fluorosilicate glass (SiOF) with 7% F (modelled as Si36F8O68), reaction Si-O + H2 → Si-H + H-O of one molecule with one Si-O bond, lowest found in a search over such bonds by PBE0-D3(BJ) on r²SCAN+rVV10 geometries (remark: the same calculation in r2SCAN+rVV10 missed its lab check on reaction energies; the glass is a bond-switching model) => reaction energy (from the free gas and the empty glass, negative if favourable) 0.68 eV
amorphous In-Ga-Zn oxide (In:Ga:Zn = 4:1:1), In atom (bonded to 6 O; to 5 O without the defect; 3.63 Å from the defect) at interstitial H (charge -1; as H on metal; nearest metals In at 1.8 Å, In at 2.5 Å, In at 2.9 Å, Zn at 3.3 Å and Zn at 3.5 Å) by DFT-r2SCAN (remark: such values missed their lab check, which had only other elements; a learned potential made the glass; usually not the lowest form at this charge; includes a lasting rearrangement of the glass) => quadrupole coupling C_Q of ¹¹⁵In -190 MHz, field-gradient asymmetry η 0.68
amorphous Si₄₂C₁₀O₆₄ cell representing H-free SiOC with 9 at.% C, reaction Si-O + H2 → Si-H + H-O of one molecule with one Si-O bond, local geometry of one 1.68 Å bond selected for low product-state energy: target Si linked to 3 O and 1 C, outgoing O to 2 Si with a bridging angle of 125° by r²SCAN+rVV10 (remark: the glass is a bond-switching model) => theoretical gap of the cell at Γ (before the molecule comes) 5.45 eV, theoretical gap of the cell at Γ (with the molecule beside it, before it reacts) 5.49 eV, theoretical gap of the cell at Γ (at the transition state) 5.64 eV, theoretical gap of the cell at Γ (in the product) 5.70 eV
one Fe atom on free-standing monolayer 1H-MoSe2 with two neighbouring empty Se columns by r²SCAN+rVV10 (remark: not checked against measurements; leaving the opening costs more) => barrier to pass through the sheet from where it lands 0.41 eV, barrier to pass through the sheet from its deepest site 0.55 eV
molybdenite (molybdenum(IV) sulfide) (P6₃/mmc, hexagonal), interstitial silicon atom (Siᵢ) by r²SCAN+rVV10 (remark: this charge state isn't settled) => Bader charge of the Si atom (defect charge 0) 1.45 e
gas-phase reaction BF3(C2H4) → BF3 + C2H4 by PBE0-D3(BJ) (remark: this method missed its lab check; a ligand is only loosely held) => bond dissociation enthalpy at 298 K 10.0 kJ/mol, reaction entropy at 298 K and 1 bar 100 J/(mol K)
amorphous Al2O3 with 7.2 OH per nm², reaction Mo(CO)6 → Mo(CO)5* + CO at a full inhibitor layer of acetic acid (bound by AcOH + OH* → C2H3O2* + H2O; 5.4 per nm²), 1.11 nm² cell by rev-vdW-DF2//r²SCAN+rVV10 (remark: not checked against measurements; a surface atom is drawn up, over an unknown barrier; one patch of a glass that a learned potential made; the reference layer relaxed to a lower form; the slab has a lower form) => reaction energy (from the separated reactants to the adsorbed products) 1.34 eV, reaction energy (from the separated reactants to the separated products) 1.50 eV
adsorbed bismuth cluster of 3 atoms on clean distorted cubic TaN(100), minimum-energy piled-up or vertical arrangement by DFT-PBEsol (remark: a soft, vacancy-free slab, unlike the real crystal) => shortest Bi-Bi distance within the cluster 2.91 Å, shortest distance to a surface N atom 3.03 Å, net Bader charge on the cluster -0.46 e, net Hirshfeld spin moment on the cluster 0.3 μB, adhesion energy against the free cluster frozen in this shape (positive if bound) 2.89 eV
acetic acid adsorbed on W(110), with half a layer of O in threefold hollows (2×1), non-dissociative adsorption, θ = 0.88 nm⁻² by r²SCAN+rVV10 (remark: not checked against measurements) => adsorption energy (negative if bound) -1.34 eV
Si(110) slab with H atoms on the remaining surface sites, band of the rock of SiH2 bonded to Cl and Ge (one mode per cell) at the reacting site after the step SiH2Cl2(g) → SiH2Cl* + Cl* (at two bonded surface atoms (bare Ge and bare Ge)), cell area 1.3 nm² by rev-vdW-DF2 (remark: not checked against measurements; the product may have lower forms) => infrared intensity (per cell, field normal to the surface) 0.4 km/mol
amorphous In-Ga-O with In:Ga = 2:1, O atom (bonded to 3 In and 1 Ga at 1.94 to 2.42 Å), defect-free quenched configuration #2 by HSE06 on r²SCAN geometries (remark: such values missed their lab check; a learned potential made the glass) => quadrupole coupling C_Q of ¹⁷O -1.35 MHz
amorphous SiO₂ with an amorphous Al₂O₃ overlayer, O atom (bonded to 1 Si at 1.59 Å and 1 Al at 1.78 Å with an angle of 132°; 2.7 Å from the defect's centre; 1.3 Å into the amorphous SiO2 from the interface) at an O vacancy (charge 0; 1.2 Å into the amorphous Al2O3 from the interface) in a stack by PBEsol ΔSCF on HSE06 geometries (remark: atoms' shifts narrowly missed their lab check; one small model of the interface) => core-level O 1s binding-energy shift (relative to the same atom without the defect) -0.31 eV, initial-state part of the O 1s shift (relative to the same atom without the defect) -0.03 eV, final-state (screening) part of the O 1s shift (relative to the same atom without the defect) -0.28 eV